r2SCAN run on CaAl2La [Fm-3m] finished: ρ_calc = 3.631 g cm⁻³, mean nearest-neighbour distance = 3.258 Å, length of lattice vector a = 7.525 Å, mean Al-site bond distance (CN = 8) = 3.258 Å
PBEsol run on YRu2P2 [I4/mmm] finished: bulk resistivity × MFP, c direction = 11.51 10⁻¹⁶ Ω m²
PET-OMat-S (machine-learned potential) run on NbWMo2Si8 [P4/mmm] finished: lowest zone-center optical phonon frequency (negative if imaginary) = 94.84 cm-1
TM run on Zr5TaIr2 [P-4m2] finished: formation energy from the elements = -0.39 eV per atom
MACE-MPA-0+D3(BJ) (machine-learned potential) run on CaAl2S4 (calcium thioaluminate) [R-3m] finished: formation energy from the elements = -1.41 eV per atom
PBEsol run on ZrV5C6 [P4/mmm] finished: average DOS within approximately ±0.4 eV of the Fermi level = 0.559 states/eV per atom, shear modulus (VRH average) = 196.4 GPa, Hill-averaged Young's modulus = 481.4 GPa, elastic constant C11 = 540.1 GPa, elastic constant C12 = 206.2 GPa, elastic constant C13 = 126.2 GPa
r2SCAN run on Mo5NbRh2 [P-4m2] finished: average DOS within approximately ±0.2 eV of the Fermi level = 1.163 states/eV per atom
SCAN+rVV10 run on CsAgAsCl6 [C2], uniaxially strained by +0.5% along [001] (remark: doubtful: the average over energy may be far from the value at the Fermi level itself, and can even change the other way) finished: average DOS within approximately ±0.2 eV of the Fermi level = 0.581 states/eV per atom
PET-OMat-S (machine-learned potential) run on CoBiSe [Pmn21], at the lattice parameters of CoBiTe finished: lowest zone-center optical phonon frequency (negative if imaginary) = 67.77 cm-1
r2SCAN run on ZnTe (zinc telluride), uniaxially strained by -1.2% along [001] finished: E_strained − E_unstrained = 0.582 meV/atom, axial stress under uniaxial loading (tensile positive) = -0.497 GPa
MACE-MPA-0 (machine-learned potential) run on YPtAu2 [I4/mmm] finished: bulk modulus K = 127 GPa
rMS-RPBEl run on TiVCSi [P-3m1] finished: average DOS within approximately ±0.2 eV of the Fermi level = 0.412 states/eV per atom